Computed values

We ran r2SCAN+rVV10 on the reaction Ge-Se + H2 → Ge-H + H-Se of one molecule with one Ge-Se bond in GeSe glass (at one 2.53 Å bond picked for a low transition state, with the attacked Ge bonded to 2 Se and 1 Ge, and the leaving Se to 2 Ge at an angle of 99° to the bond, in the product) (remark: a learned potential made the glass) and found that its d(Ge–Se) between the attacked and leaving atoms is 3.35 Å, its interatomic distance from the attacked Ge center to the attacking H of the reacting molecule is 1.63 Å, its H(attacking)–H(transferred) distance is 2.28 Å and its internuclear distance r from the migrating H to the leaving-group Se is 1.48 Å.